Calculated properties

r2SCAN molecular dynamics predicts that the Sb primary knock-on atom (PKA) in AlSb (F4̄3m) (coordination 4 Al, 144-atom box, 0 K, recoil angle ≈3° to [111] and 68° to a PKA-to-neighbor bond vector, impact parameter b = 2.3 Å for Al 4.6 Å ahead) (remark: not checked against measurements) has a displacement threshold energy Ed for creating a stable defect of any kind of 12.5 eV and a threshold displacement energy for Frenkel pair formation (not necessarily involving the struck atom) of 12.5 eV.
r2SCAN molecular dynamics gives the B primary knock-on atom (PKA) in BN (h-BN structure, bonded to 3 N, 192-atom cell, 0 K, r2SCAN+rVV10 lattice parameters, PKA direction [-0.46 -0.54 1 -0.4] in four-index notation, 46° off-bond, 1.0 Å impact parameter on the N atom 1.0 Å ahead) (remark: not checked against measurements) a displacement threshold energy Ed for creating a stable defect of any kind of 23.7 eV and a threshold displacement energy for Frenkel pair formation (not necessarily involving the struck atom) of 23.7 eV.
r2SCAN molecular dynamics predicts that the W primary knock-on atom (PKA) in WSe₂ (2H, PKA with 6 Se neighbours, 150 atoms, T = 0 K, r2SCAN+rVV10 lattice, direction [1 -0.71 -0.29 -0.73], 24° from the closest bond vector, passing 1.0 Å from the Se atom 2.3 Å ahead) (remark: not checked against measurements) has a displacement threshold energy Ed for creating a stable defect of any kind of 26.0 eV and a threshold displacement energy for Frenkel pair formation (not necessarily involving the struck atom) of 31.1 eV.
r2SCAN molecular dynamics gives the Ga primary knock-on atom (PKA) in GaSb (F4̄3m) (coordination 4 Sb, 144-atom box, 0 K, recoil angle ≈3° to [100] and 53° to a PKA-to-neighbor bond vector, impact parameter b = 2.0 Å for Sb 4.7 Å ahead) (remark: not checked against measurements) a displacement threshold energy Ed for creating a stable defect of any kind of 12.5 eV and a threshold displacement energy for Frenkel pair formation (not necessarily involving the struck atom) of 13.7 eV.